DFT results

At the LAK on r2SCAN geometries level, an O atom (neighbours Ga at 1.80 Å (which has 3 O), Ga at 1.82 Å (4 O), Zn at 2.08 Å (5 O); 3.03 Å from the defect) at an O vacancy (charge +1; the missing O was bonded to 2 Ga and 1 Zn; nearest metals Ga at 1.9 Å, Ga at 1.9 Å, Zn at 2.6 Å, Ga at 3.1 Å and Ga at 3.3 Å) in Ga-Zn-O in the amorphous phase (Ga:Zn at. ratio 5:1) (remark: not checked against measurements; a learned potential made the glass; this form is never the stable one in HSE06) shows an isotropic ¹⁷O hyperfine coupling of -16.0 MHz, a principal ¹⁷O hyperfine value (smallest in size) of -3.4 MHz, a principal ¹⁷O hyperfine value (middle in size) of -3.8 MHz and a principal ¹⁷O hyperfine value (largest in size) of -40.7 MHz.
At the HSE06 on r2SCAN geometries level, an O atom (neighbours Ga at 1.83 Å (which has 4 O), Zn at 1.91 Å (3 O), Zn at 1.91 Å (4 O); 2.93 Å from the defect) at an O vacancy holding two H (charge +1; as two H on metals; the missing O was bonded to 1 Ga and 2 Zn; nearest metals Zn at 1.8 Å, Ga at 2.2 Å, Zn at 2.5 Å, Zn at 3.3 Å and Ga at 3.7 Å) in underdense amorphous InGaZnO4 of density 5.53 g/cm³ (remark: a learned potential made the glass; the structure isn't a minimum in HSE06; this form is never the stable one in HSE06) shows an isotropic ¹⁷O hyperfine coupling of -4.8 MHz, a principal ¹⁷O hyperfine value (smallest in size) of 6.6 MHz, a principal ¹⁷O hyperfine value (middle in size) of 6.8 MHz and a principal ¹⁷O hyperfine value (largest in size) of -27.8 MHz.
According to LAK on r2SCAN geometries, an O atom (neighbours In at 2.09 Å (which has 4 O), In at 2.11 Å (5 O), Zn at 2.16 Å (4 O), In at 2.25 Å (6 O); 3.73 Å from the defect) at an O vacancy holding one H (charge 0; as H on metal; the missing O was bonded to 1 In and 2 Zn; nearest metals Zn at 1.8 Å, Zn at 1.8 Å, In at 2.6 Å, Ga at 3.3 Å and Ga at 3.7 Å) in non-crystalline In–Ga–Zn oxide with [In]:[Ga]:[Zn] = 1:2:1 (remark: not checked against measurements; a learned potential made the glass; this form is never the stable one in HSE06) has an isotropic ¹⁷O hyperfine coupling of -59.6 MHz, a principal ¹⁷O hyperfine value (smallest in size) of -47.4 MHz, a principal ¹⁷O hyperfine value (middle in size) of -47.7 MHz and a principal ¹⁷O hyperfine value (largest in size) of -83.6 MHz.
According to LAK on r2SCAN geometries, an O atom (neighbours Zn at 1.98 Å (which has 4 O), In at 2.06 Å (4 O), In at 2.18 Å (6 O), In at 2.20 Å (6 O); 3.22 Å from the defect) at an O vacancy (charge +1; the missing O was bonded to 3 In and 1 Zn; nearest metals Zn at 2.0 Å, In at 2.1 Å, In at 2.5 Å, In at 3.0 Å and Zn at 3.6 Å) in non-crystalline In–Ga–Zn oxide with [In]:[Ga]:[Zn] = 4:2:3 (remark: not checked against measurements; a learned potential made the glass; it may ionize in a larger cell; this form is never the stable one in HSE06) has an isotropic ¹⁷O hyperfine coupling of -34.8 MHz, a principal ¹⁷O hyperfine value (smallest in size) of -27.9 MHz, a principal ¹⁷O hyperfine value (middle in size) of -28.3 MHz and a principal ¹⁷O hyperfine value (largest in size) of -48.2 MHz.
At the HSE06 on r2SCAN geometries level, an O atom (neighbours Ga at 1.84 Å (which has 4 O), Ga at 1.86 Å (4 O), In at 2.13 Å (5 O); 5.37 Å from the defect) at an O vacancy holding one H (charge 0; as H on metal; the missing O was bonded to 3 Ga; nearest metals Ga at 1.7 Å, Ga at 1.8 Å, Ga at 2.2 Å, Ga at 3.4 Å and Ga at 3.5 Å) in In-Ga-O in the amorphous phase (In:Ga at. ratio 1:5) (remark: not checked against measurements; a learned potential made the glass; it may ionize in a larger cell; this form is never the stable one in HSE06) shows an isotropic ¹⁷O hyperfine coupling of -130 MHz, a principal ¹⁷O hyperfine value (smallest in size) of -121 MHz, a principal ¹⁷O hyperfine value (middle in size) of -121 MHz and a principal ¹⁷O hyperfine value (largest in size) of -149 MHz.
According to LAK on r2SCAN geometries, an O atom (neighbours In at 2.10 Å (which has 5 O), In at 2.12 Å (5 O), In at 2.15 Å (6 O); 2.96 Å from the defect) at an O vacancy (charge +1; the missing O was bonded to 3 In; nearest metals In at 1.9 Å, In at 2.0 Å, In at 2.1 Å, In at 3.5 Å and In at 3.8 Å) in amorphous In-Zn oxide (In:Zn = 5:1) (remark: not checked against measurements; a learned potential made the glass; it may ionize in a larger cell; this form is never the stable one in HSE06) has an isotropic ¹⁷O hyperfine coupling of -38.8 MHz, a principal ¹⁷O hyperfine value (smallest in size) of -30.2 MHz, a principal ¹⁷O hyperfine value (middle in size) of -30.6 MHz and a principal ¹⁷O hyperfine value (largest in size) of -55.7 MHz.
At the r²SCAN level, an O atom (neighbours Ga at 1.98 Å (which has 3 O), In at 2.17 Å (5 O), Zn at 2.17 Å (3 O), In at 2.21 Å (6 O); 2.8 Å from the defect) at an O vacancy holding one H (charge 0; as H on metal; the missing O was bonded to 3 In and 1 Zn; nearest metals Ga at 1.7 Å, In at 1.8 Å, In at 2.3 Å, Zn at 2.9 Å and In at 3.6 Å) in non-crystalline In–Ga–Zn oxide with [In]:[Ga]:[Zn] = 2:1:1 (remark: not checked against measurements; a learned potential made the glass; this form is never the stable one in HSE06) shows an isotropic ¹⁷O hyperfine coupling of -76.0 MHz, a principal ¹⁷O hyperfine value (smallest in size) of -65.0 MHz, a principal ¹⁷O hyperfine value (middle in size) of -65.0 MHz and a principal ¹⁷O hyperfine value (largest in size) of -99.0 MHz.
According to r²SCAN, an O atom (neighbours Zn at 1.98 Å (which has 5 O), Zn at 2.02 Å (4 O), Zn at 2.02 Å (4 O), In at 2.16 Å (5 O); 2.42 Å from the defect) at interstitial H (charge 0; as H on metal; nearest metals Zn at 1.7 Å, In at 2.1 Å, In at 2.4 Å, In at 3.0 Å and In at 3.3 Å) in In-Zn-O in the amorphous phase (In:Zn at. ratio 1:1) (remark: a learned potential made the glass; the structure isn't a minimum in HSE06; this form is never the stable one in HSE06) has an isotropic ¹⁷O hyperfine coupling of -28.1 MHz, a principal ¹⁷O hyperfine value (smallest in size) of -2.7 MHz, a principal ¹⁷O hyperfine value (middle in size) of -2.9 MHz and a principal ¹⁷O hyperfine value (largest in size) of -78.7 MHz.
According to HSE06 on r2SCAN geometries, an O atom (neighbours Zn at 2.03 Å (which has 4 O), Ga at 2.14 Å (4 O), In at 2.20 Å (4 O), In at 2.26 Å (6 O); 2.7 Å from the defect) at an O vacancy (charge +1; the missing O was bonded to 2 In and 1 Ga; nearest metals Ga at 1.8 Å, In at 2.0 Å, In at 2.9 Å, In at 3.3 Å and Zn at 3.3 Å) in non-crystalline In–Ga–Zn oxide with [In]:[Ga]:[Zn] = 3:1:1 (remark: not checked against measurements; a learned potential made the glass; this form is never the stable one in HSE06) has an isotropic ¹⁷O hyperfine coupling of -173 MHz, a principal ¹⁷O hyperfine value (smallest in size) of -150 MHz, a principal ¹⁷O hyperfine value (middle in size) of -152 MHz and a principal ¹⁷O hyperfine value (largest in size) of -216 MHz.
At the LAK on r2SCAN geometries level, an O atom (neighbours Zn at 1.92 Å (which has 3 O), Zn at 1.99 Å (4 O), Zn at 2.02 Å (4 O), In at 2.20 Å (6 O); 2.75 Å from the defect) at an O vacancy (charge +1; the missing O was bonded to 1 In and 3 Zn; nearest metals Zn at 1.6 Å, In at 2.1 Å, Zn at 2.1 Å, Zn at 2.5 Å and Zn at 3.1 Å) in In-Zn-O in the amorphous phase (In:Zn at. ratio 1:3) (remark: not checked against measurements; a learned potential made the glass; it may ionize in a larger cell; this form is never the stable one in HSE06) shows an isotropic ¹⁷O hyperfine coupling of -40.8 MHz, a principal ¹⁷O hyperfine value (smallest in size) of -33.0 MHz, a principal ¹⁷O hyperfine value (middle in size) of -33.2 MHz and a principal ¹⁷O hyperfine value (largest in size) of -56.0 MHz.
According to LAK on r2SCAN geometries, an O atom (neighbours Ga at 1.79 Å (which has 3 O), Ga at 1.99 Å (5 O), In at 2.14 Å (5 O); 2.1 Å from the defect) at an O vacancy (charge +1; the missing O was bonded to 2 Ga and 1 Zn; nearest metals Zn at 2.0 Å, Ga at 2.3 Å, Ga at 2.4 Å, Ga at 3.0 Å and In at 3.4 Å) in non-crystalline In–Ga–Zn oxide with [In]:[Ga]:[Zn] = 1:3:2 (remark: not checked against measurements; a learned potential made the glass; this form is never the stable one in HSE06) has an isotropic ¹⁷O hyperfine coupling of -74.0 MHz, a principal ¹⁷O hyperfine value (smallest in size) of -61.0 MHz, a principal ¹⁷O hyperfine value (middle in size) of -62.0 MHz and a principal ¹⁷O hyperfine value (largest in size) of -101 MHz.
At the r²SCAN level, an O atom (neighbours Ga at 1.85 Å (which has 4 O), Zn at 1.94 Å (4 O), Zn at 2.04 Å (4 O), In at 2.39 Å (4 O); 2.77 Å from the defect) at an O vacancy (charge +1; the missing O was bonded to 2 In, 1 Ga and 1 Zn; nearest metals Zn at 1.6 Å, In at 1.9 Å, In at 2.4 Å, Ga at 2.6 Å and Ga at 3.7 Å) in non-crystalline In–Ga–Zn oxide with [In]:[Ga]:[Zn] = 2:3:1 (remark: not checked against measurements; a learned potential made the glass; it may ionize in a larger cell; this form is never the stable one in HSE06) shows an isotropic ¹⁷O hyperfine coupling of -104 MHz, a principal ¹⁷O hyperfine value (smallest in size) of -93.0 MHz, a principal ¹⁷O hyperfine value (middle in size) of -93.0 MHz and a principal ¹⁷O hyperfine value (largest in size) of -124 MHz.